[r²SCAN molecular dynamics] Ge(100)-(2×1), with one H on each dimer atom, recoil ejection of H from the surface, kick 50° from the outward normal at a random open azimuth to the H atom, which has 1 H-Ge bond to the surface and is outermost, 1.28 nm² cell at 0 K, one trajectory after a recoil of 3.892 eV: kinetic energy of the H along the normal (at 3.66 fs) = 0.62 eV, kinetic energy of the H along the normal (at 10.35 fs) = 0.15 eV, kinetic energy of the H along the normal (at 21.11 fs) = 0.09 eV, kinetic energy of the H along the normal (at 33.11 fs) = 0.08 eV, kinetic energy of the H along the normal (at 45.91 fs) = 0.07 eV